baddeleyite-type HfO₂, magnesium-fluorine pair (Mg_Hf–F_O), charge 0, spin 1/2, on the O site with 3 Hf at a mean 2.08 Å, about C1 symmetry, nucleus: Hf with 7 O at 2.03 to 2.22 Å, 2.17 Å from the atom with the most spin; r2SCAN on HSE06 geometries (remark: this charge is never the stable one; the isotropic part lacks core polarization); A_iso(¹⁷⁷Hf): -19.1 MHz; axial part (A∥ − A_iso)/2 of the ¹⁷⁷Hf hyperfine tensor: -0.74 MHz
HfZrO₄ (Pc, monoclinic), gallium-carbon pair (Ga_Hf–C_O), polar orthorhombic phase, Hf and Zr in alternate (001) planes, charge 0, spin 1/2, on the O site with 2 Hf and 1 Zr at a mean 2.11 Å, about C1 symmetry, nucleus: Hf with 7 O at 2.09 to 2.29 Å, 3.06 Å from the atom with the most spin; HSE06 hybrid DFT (remark: this charge is never the stable one; the isotropic part lacks core polarization); A_iso(¹⁷⁷Hf): 22.2 MHz; axial part (A∥ − A_iso)/2 of the ¹⁷⁷Hf hyperfine tensor: 1.20 MHz